LAK gives orthorhombic Y2Mn2FeCoGe4 (C222, no. 21) (remark: doubtful: it includes the strain energy of another functional's geometry) a mixing enthalpy with respect to I-4m2 YMnFeGe$_2$ and I-4m2 YMnCoGe$_2$ of -2.225 meV/atom.